Computed values

## TaB2 [P63/mmc, #194]
rSCAN results
DOS near E_F (about ±0.4 eV): 0.100 states/eV per atom

## TiPt2S3Se3 [Cm, #8], under biaxial strain of -1.5% in the (001) plane
r²SCAN+D3(BJ) results
cell volume per atom: 20 Å^3/atom